Computed values

With LC-ωPBE-D3(BJ)/SMD//B3LYP-D4, we obtain for the reaction in which H2O2 oxidizes the Si-Si bond of the silicon model cluster Si(SiH3)F2-SiH3 in water (1 extra explicit H2O, 1 M etchant, multistep oxidation) (remark: this method missed its lab check) a Gibbs free energy of activation ΔG‡ at 25 °C for the greatest climb from the reactants or any previously reached minimum of 103.3 kJ mol⁻¹ and a log10 of the reaction rate per bond in 1/s from the Eyring equation at 25 °C with 1 M etchant of -5.3. Calculations on Ga on Ti's site next to Ga on Ti's site in rutile TiO2 [P42/mnm] (charge -1, spin 1/2, about C2 symmetry, nucleus: Ti with 6 O at 1.82 to 2.16 Å, 2.16 Å from the atom with the most spin) with HSE06 hybrid DFT (remark: this charge is never the stable one) yield an isotropic hyperfine parameter a for ⁴⁷Ti of 2.57 MHz, a dipolar hyperfine constant T for ⁴⁷Ti (A∥ = a_iso + 2T) of -0.15 MHz, a CQ(⁴⁷Ti) of -14.3 MHz, a η of 0.21, an integrated spin magnetization in the atom's Voronoi volume of -0.018 electrons and an atomic s spin population ρs (PAW sphere) of -0.001 electrons. With r2SCAN meta-GGA, we obtain for B trapped at a vacancy of Al in V2AlC [P63/mmc] (B next to 6 V and 6 Al) a B Bader charge of -1.23 e and a boron atomic volume V from Bader partitioning of 16.2 Å³. Calculations on a Ga atom (with a share of the trapped electrons; neighbours O at 1.88, 1.91 and 1.96 Å; nearest metal In at 2.65 Å; 3.05 Å from the defect) at interstitial H (charge -1; as a hydroxyl; nearest metals Ga at 2.4 Å, Zn at 2.6 Å, In at 2.8 Å, Ga at 3.0 Å and Ga at 3.1 Å) in In-Ga-Zn oxide (amorphous, 2:3:1 metal atomic ratio) with HSE06 on r2SCAN geometries (remark: such values missed their lab check; a learned potential made the glass; metals trap two of the electrons, and in HSE06 such forms are almost never as stable as charge +1; includes a lasting rearrangement of the glass; the sign means little, as η is near 1) yield a C_Q(⁷¹Ga) of -29.2 MHz and a quadrupole asymmetry parameter η of 0.92. With HSE06 ΔSCF on r2SCAN+rVV10 geometries, we obtain for a Zr atom (bonded to 4 Cl, and to 2 N of the surface) of intact adsorbed ZrCl4 on AlN(10-10), with one NH2 on each top Al and one H on each top N (coverage 1.08 per nm²) (remark: not checked against measurements; less sure for a transition metal in a compound) a XPS chemical shift of Zr 3d5/2 vs. Zr bonded to 4 Cl in ZrCl4(g) of -3.15 eV. With rev-vdW-DF2, we obtain for Hf in place of one Si atom 2.3 Å below the Mo/Si-terminated tetragonal MoSi2(110) surface a Δz of Hf from the topmost clean-surface atoms (positive outward) of -2.13 Å, a Hf off-centering distance of 0.15 Å, a shortest Hf–Mo distance of 2.65 Å, a shortest Hf–Si distance of 2.68 Å, a q_Bader(Hf) of 1.22 e and a Δr_max (host atoms) of 0.32 Å. Calculations on Sn-substituted Pca2₁ Hf0.5Zr0.5O2, 6.25% of cation sites (+2% biaxial strain relative to the polar phase's (001) plane, lowest-energy orientation for this phase, one Hf15Zr15Sn2O64 SQS cell) with r2SCAN+rVV10 yield an effective coordination number (ECN) of Sn of 6.0, an average bond length lav of Sn of 2.093 Å, an effective coordination number (ECN) of Hf of 6.5, an average bond length lav of Hf of 2.135 Å, an effective coordination number (ECN) of Zr of 6.6 and an average bond length lav of Zr of 2.151 Å. Calculations on Sn on Ga's site with added H near the interface of amorphous Al2O3 on β-Ga2O3(-201) (distance into β-Ga2O3 from interface 1: 0.5 Å) with HISS (remark: one site in one model; a metastable level in HSE06; includes a wider rearrangement of the stack; the same calculation in HSE06 missed its lab check) yield a (+1/0) charge transition level above the VBM of β-Ga2O3 of 3.18 eV. Calculations on Mg/Zr co-substituted wurtzite Al0.75Sc0.25N with cation-site fractions of 4.17% Mg and 4.17% Zr (cell relaxed to zero stress, single Al32Sc12Zr2Mg2N48 SQS, lowest-energy polarization inversion path found with no imposed uniformity, 48 f.u.) with r2SCAN+rVV10 (remark: not checked against measurements) yield an activation barrier for ferroelectric switching of 67.6 meV per formula unit. With rev-vdW-DF2, we obtain for CH2CH2I* on PF3-precovered Rh(111), 3.0 PF3 nm⁻² (slab area 1.01 × 10⁻¹⁴ cm² per cell) (remark: an adsorbed state may be short-lived) a net charge of the adsorbed species by Bader analysis of 0.24 e, a work-function difference between the surface with and without the adsorbate of -0.45 eV and an ω_max of the adsorbate (harmonic) of 3057 1/cm. Calculations on N on C's site next to a vacancy of C in 3C-SiC [F-43m] (3C polytype, charge -1, Cs symmetry, atom: the defect's N, with 3 Si as neighbours) with RPBE at r2SCAN's lattice yield an Einstein frequency along the stiffest axis (all other atoms fixed) of 696 1/cm. Calculations on the etch step (*GeH)(*Si)2Si(OH) + H2O(g) → (*GeH)(*Si)Si(OH)2 + *SiH (H2O breaking the Si-Si back bond) on Si0.5Ge0.5(100): OH on each dimer Si, H on each dimer Ge, on alternate sides of the row (initial Si coordination: O at 1.66, Si at 2.35, Si at 2.37, Ge at 2.47 Å, lateral cell area 1.22 nm²) with r2SCAN+rVV10 (remark: one random arrangement of the alloy) yield a Si-O separation at the saddle point (bond formed in the reaction) of 1.84 Å, a Si-H separation at the saddle point (bond formed in the reaction) of 2.12 Å, an oxygen-hydrogen distance in the transition-state geometry, for the bond that breaks of 1.03 Å, a Si-Si interatomic distance at the saddle point, a bond the reaction breaks of 3.12 Å and a lower bound on ν‡, the imaginary frequency at the saddle point of 188 1/cm. Calculations on Cl on O's site next to Ga on Zr's site in monoclinic ZrO2 [P21/c] (charge -1, spin 1/2, on the O site with 3 Zr at a mean 2.09 Å, about C1 symmetry, nucleus: Zr with 6 O at 2.12 to 2.29 Å and 1 Cl at 2.51 Å, with the most spin) with PBEsol on HSE06 geometries (remark: not checked against measurements; this charge is never the stable one) yield a CQ(⁹¹Zr) of -18.1 MHz. Calculations on an Y-for-Nb substitution in Nb4N3 [I4/mmm, No. 139] (energetically preferred site among the inequivalent ones) with optB86b-vdW on r2SCAN geometries (remark: not checked against measurements) yield a heat of solution of yttrium (references: bulk Y and bulk Nb) of -0.46 eV. Calculations on initially bare monoclinic WO3(001), after replacing 1.8 O per nm² by 2 Cl each (1.08 nm² cell) with r2SCAN+rVV10 yield a HOMO level of the slab's upper half relative to vacuum of -8.20 eV and an E_LUMO − E_vac for the upper half of the slab of -6.65 eV. With HISS, we obtain for the F–Mn complex (F_N–Mn_Ga) in GaN (overall spin moment 4 μB when the defect charge is +2, 5 μB when it is +1) (remark: such values missed their lab check) a vertical luminescence energy for conduction-band electron capture, initial defect charge +2 of 2.40 eV, an E_opt (vertical), electron photoionization to the conduction band from charge +1 of 4.02 eV and a vertical optical ionization energy, hole to the valence band, initial charge state +2 of 1.66 eV. Calculations on the Si–vacancy complex (Si_B–V_N) in h-BN (at the measured lattice, charge +1, spin 1/2, about C2 symmetry, nucleus: B with 2 N at 1.41 to 1.42 Å, with the most spin, mean of 2 alike) with PBEsol on HSE06 geometries yield a ¹¹B Fermi contact term A_iso of 163 MHz, a ¹¹B anisotropic hyperfine constant b (A∥ = a + 2b) of 16.8 MHz and an integrated spin magnetization in the atom's Voronoi volume of 0.276 electrons. Calculations on the recoil ejection of HfCl from the surface of rearranged form of bare monoclinic HfO2(001), then modified (added HCl: 5.7 per nm²) (HfCl kicked as a whole normal to and out of the surface, 5 Hf-O and 1 Hf-Cl bonds to the surface, Hf lying 2.21 Å below the top atom, 1.06 nm² lateral cell, 0 K) with r2SCAN meta-GGA (remark: not checked against measurements) yield an E_removal (neutral HfCl to infinite separation, unrelaxed) of 20.43 eV. Calculations on an O atom (bonded to 1 Ga and 3 Zn; 3.22 Å from the defect) at interstitial H (charge -1; as a hydroxyl; nearest metals Ga at 2.5 Å, Zn at 2.5 Å, Zn at 2.6 Å, Ga at 2.7 Å and In at 2.9 Å) in amorphous In-Ga-Zn oxide (In:Ga:Zn = 1:3:2) with r2SCAN meta-GGA (remark: not checked against measurements; a learned potential made the glass; metals trap two of the electrons, and in HSE06 such forms are almost never as stable as charge +1; includes a lasting rearrangement of the glass; without the cell's charged background, about 0.2 eV higher per unit of positive charge; with the core hole its sign may differ) yield an initial-state oxygen 1s core-electron binding energy minus its mean value in the film without defects of 0.00 eV and an O 1s binding energy shift in the initial-state approximation, relative to the same atom without the defect of -0.01 eV. With r2SCAN meta-GGA, we obtain for Ti-substituted Pca2₁ HfO2, 12.5% of cation sites (0% biaxially strained (111) film, disorder represented by a single Hf28Ti4O64 SQS, concerted polarization flip along the tetragonal pathway) (remark: the same calculation in r2SCAN+rVV10 missed its lab check; the tetragonal structure is distorted; real films switch at far lower fields) an intrinsic coercive field from the maximum slope of the switching path, forward of 21.3 MV/cm and an Ec (intrinsic, max. path slope, backward) of 9.6 MV/cm. With rev-vdW-DF2, we obtain for cyclo[CH(SiCl3)CHCHCHCH]* dissociating to (Cp)* + SiCl3* on the silicon/titanium-terminated C54-TiSi2(131) surface (axes a < b < c) (remark: this method missed its lab check) an energy barrier for the surface reaction from the adsorbed initial state of 0.34 eV and an ETS relative to the gas-phase reactant of -1.56 eV. With ωB97M-V//r2SCAN+rVV10, we obtain for the reaction Hf(C2H5)* + F* + Zn(C2H5)2(g) → Hf(C2H5)2* + ZnF(C2H5)(g) at a top Hf atom (originally bonded to 6 F) on HfF4(-111) surface (periodic surface cell, 1.78 nm² in area) (remark: not checked against measurements) an energy of reaction for ligand uptake of 1.13 eV. Calculations on the splitting of surface-bound Si3H8 into adsorbed SiH3SiH2SiH2 and one hydrogen adatom on the silicon-terminated (110) face of Mo3Si precovered with 7.4 bromine atoms per square nanometer (slab area 1.35 × 10⁻¹⁴ cm² per cell) with rev-vdW-DF2 (remark: this method missed its lab check on clean surfaces' barriers; it may split as it lands; the layer rearranges into a higher form than its reference, and a lower one may exist; only an estimate, as no saddle converged) yield an energy barrier for the surface reaction from the adsorbed initial state of 1.05 eV. With r2SCAN+rVV10, we obtain for the band of the bend of OH bonded to three Y (the lower in wavenumber of 2 such; 2 modes per cell) at the reacting site before the step O-H* + MoO2Cl2 → O-MoO2Cl* + HCl on hydroxylated bixbyite Y2O3(111), with 3.1 bridging OH per nm² (1.9 nm² cell) (remark: such values missed their lab check in r2SCAN+rVV10) an intensity-weighted centroid of the harmonic frequencies of 512 1/cm and a harmonic frequency with H replaced by D of 377 1/cm. With r2SCAN ΔSCF on HSE06 geometries, we obtain for a Si atom (bonded to 4 O at 1.61 to 1.66 Å; bonded to the added O; 0.9 Å into the amorphous SiO2 from the interface) at interstitial O (charge -2; 0.3 Å into the amorphous SiO2 from the interface) in a stack of a-HfO2/a-SiO2 stack (remark: atoms' shifts narrowly missed their lab check; one small model of the interface; includes a wider rearrangement of the stack; atoms move off their sites; the frozen core made Si's shifts 12% too large in test molecules) a Si 2p XPS peak shift toward higher binding energy from the average position inside the amorphous SiO2 before the defect is introduced of -0.42 eV. Calculations on the Hf(NH2)F4 + H → Hf(NH2)F3 + HF reaction with all species adsorbed on Hf/N-terminated HfN(100) with harmonic transition-state theory on rev-vdW-DF2 (remark: this method missed its lab check on barriers; a much lower path may exist; the path's real top is probably higher; probably too high; only an estimate, as no saddle converged; a reactant or product has no intact minimum) yield a log10 of the site-normalized forward rate constant in s⁻¹ at unit coverages, 200 °C of -31.2, a log10 of the site-normalized forward rate constant in s⁻¹ at unit coverages, 300 °C of -23.3 and a log10 of the site-normalized forward rate constant in s⁻¹ at unit coverages, 400 °C of -17.8. Calculations on Ga on Si's site next to Ge on Si's site in α-quartz SiO2 [P3221] (charge 0, spin 1/2, about C1 symmetry, nucleus: Si with 4 O at 1.60 to 1.62 Å, 3.97 Å from the atom with the most spin) with HSE06 hybrid DFT (remark: HSE06, which gave the structure, may spread the hole too far; the isotropic part lacks core polarization) yield a ²⁹Si principal hyperfine coupling constant (smallest in magnitude) of 1.47 MHz, a median-magnitude eigenvalue of A(²⁹Si) of 2.59 MHz and a largest-magnitude principal value of the ²⁹Si hyperfine tensor of 2.80 MHz. Calculations on an O atom (bonded to 2 In and 2 Zn at 1.89 to 2.48 Å) in indium zinc oxide (amorphous, 2 In per 1 Zn) (non-defective cell, melt-quench realization 3) with r2SCAN meta-GGA (remark: such values missed their lab check; a learned potential made the glass) yield a NQCC C_Q for ¹⁷O of 1.78 MHz and a quadrupole asymmetry parameter η of 0.64. Calculations on the reaction CH3OH* → CH2OH* + H* on Ru(0001) precovered with 5.9 Cl per nm² (1.02 nm² cell) with RPBE//rev-vdW-DF2 (remark: not checked against measurements) yield a ΔrE for separately adsorbed species of 0.47 eV. Calculations on an O atom (bonded to 2 Ga and 1 Zn at 1.84 to 1.94 Å) in amorphous Ga-Zn oxide (Ga:Zn = 1:1) (defect-free, quenched sample 7) with r2SCAN meta-GGA (remark: such values missed their lab check; a learned potential made the glass) yield a NQCC C_Q for ¹⁷O of 4.09 MHz and a quadrupole asymmetry parameter η of 0.76. Calculations on an O atom (neighbours Ga at 1.95 Å (which has 5 O), Zn at 2.01 Å (4 O), In at 2.14 Å (6 O), Zn at 2.17 Å (6 O)) in In-Ga-Zn oxide (amorphous, 2:1:1 metal atomic ratio) (no defects, quench #8, broadening = 1 eV, energy calibrated to expt. ZnO peak) with r2SCAN with half a core hole (remark: such values missed their lab check; a learned potential made the glass) yield an oxygen K-edge XAS onset (0.25 Mb cross-section threshold) of 532.04 eV, an O K-edge absorption centroid position in the 528–548 eV window of 538.41 eV, an O K-edge XAS peak position (1st of 3 peaks) of 535.4 eV, an energy position of oxygen K-edge XANES peak 2 of 3 of 538.7 eV and an energy of the 3rd of 3 peaks in the O K-edge XAS spectrum of 544.9 eV. With r2SCAN meta-GGA, we obtain for an O atom (bonded to 2 In and 1 Ga at 1.93 to 2.17 Å) in indium gallium oxide (amorphous, 1 In per 1 Ga) (non-defective cell, melt-quench realization 7) (remark: such values missed their lab check; a learned potential made the glass) a NQCC C_Q for ¹⁷O of 6.02 MHz and a quadrupole asymmetry parameter η of 0.47.